Formula	Case	Functional	Remark	Net Ru growth per cycle (100 °C) [atoms/nm²]	Net Ru growth per cycle (200 °C) [atoms/nm²]	Net Ru growth per cycle (300 °C) [atoms/nm²]	Net Ru growth per cycle (400 °C) [atoms/nm²]
thermal ALD of Ru on Ru(0001) from Ru(cod)(CO)3, then chd	doses: 10 Pa for 2 s then 100 Pa for 10 s, with 5 s purges, chd: 1,3-cyclohexadiene, cod: 1,5-cyclooctadiene	a mean-field microkinetic model on optB88-vdW//rev-vdW-DF2 (worse than guessing on published processes)	this model missed its lab check; the model has no sink for the precursor's carbon, so any that stays limits growth; no growth of Ru, with solid C favoured; that may be false, as this functional puts deposition too far uphill	0.00	0.00	0.00	0.00